DFT results

| Compound | Symmetry | Case | Functional | Remark | Result |
|---|---|---|---|---|---|
| ordered In$_{0.5}$Al$_{0.5}$P$_{0.5}$Sb$_{0.5}$ (11$\bar{2}$0) | P3m1 | slab thickness = 6.4 Å | vdW-DF2 | - | ionization potential (IP) 5.2 eV |
| Ba$_{2}$Mg$_{2}$OSb$_{2}$ | P6$_{3}$/mmc | neutral Sb-site vacancy, supercell of 42 atoms | DD-RSH-CAM | - | computed energy gap between occupied and unoccupied states 0.000 eV |
| LaScNi2Sn2 | C2/m | - | r²SCAN | - | unit-cell parameter a 7.697 angstrom; b-axis lattice constant 4.444 angstrom; c-axis length 7.346 angstrom |
| CsCu3O2 | P-3m1 | Pt substituting for Cu, 5.56% Pt | SCAN+rVV10 | doubtful | net magnetic moment of the simulation cell (spin only) 0.999 Bohr magnetons |